Formula & Symmetry & System & Theory & Average volume per atom [A^3/atom] \\
\hline
Hf₂CuAl₃ & Cm & -1% isotropic strain within the (001) plane & GGA-PBEsol & 16.4 \\